Crystal & Case & Functional & Remark & log10 of the equilibrium fractional coverage by the intact molecule at 250 °C, ignoring reactions \\
\hline
bare Ru(0001) & tetrakis(dimethylamido)hafnium adsorbed on a full inhibitor layer of 3-hexyne (bound by hexyne → C6H9* + ½ H2; 3.2 per nm²), less one molecule per cell,, 1.57 nm² cell, gas at 10 Pa & transition-state theory on optB88-vdW//r²SCAN+rVV10 & not checked against measurements; a better pose may have been missed; with estimated vibrations & -8.0 \\